With PET-OMat-S (machine-learned potential), we obtain for monoclinic Ga₃AlMg₁₀Ca₂ (space group C2, No. 5) (remark: doubtful: the cell and its end members may not have kept one structure) a ΔH_mix relative to CaMg₅Ga₂ (Immm) and CaMg₅Al₂ (Immm) of 3.864 meV per atom.